DFT results

[PBEsol] Ta₇Co₆ [R3̄m], ε_biax = +1% in the (0001) plane: volume per atom = 14.0 Å³ per atom
[r2SCAN] Pb₂ScO₃F [P4/nmm]: effective mass of electrons = 0.47 m0
[LDA] TiIn [P4/mmm]: density of states N(E) averaged over approximately EF ± 0.2 eV = 1.307 states/eV per atom, Fermi velocity averaged over the Fermi surface = 2.729 10⁵ m/s
[r2SCAN] Hf₂Pt₂GaBi [P4̄m2] (remark: doubtful): effective mass of electrons = 0.77 m0
[r2SCAN] In₂ZnN [Cmcm], uniaxially strained by -3% along [100]: unit-cell edge length a = 3.252 Å, cell length b = 16.53 Å, unit-cell edge length c = 4.959 Å, mass density = 7.701 g/cc, avg. NN distance rNN = 2.395 Å, min. In–1NN distance = 2.265 Å
[HSE06+D3(BJ)] O [I4/mmm]: density of states N(E) averaged over approximately EF ± 0.2 eV = 0.270 states/eV per atom, Fermi velocity averaged over the Fermi surface = 7.982 10⁵ m/s
[r2SCAN] In₂Ga₃P₅ [Imm2], +1.6% (100) biaxial strain, out-of-plane dimension fixed: hole effective mass (harmonic mean over directions) = 0.223 m0, total energy per atom referenced to zero strain = 6.726 meV/atom, average in-plane stress (tensile positive) = 2.912 GPa
[HSE06] ScPt₆Cd [P4/mmm], using the ScPt₆Zn cell parameters: C33 = 344.0 GPa, C44 = 122.4 GPa, νH = 0.344, longitudinal wave speed cL in a polycrystal = 4.604 km s⁻¹, polycrystalline shear wave velocity = 2.247 km s⁻¹, Debye temperature from elastic constants = 303.6 K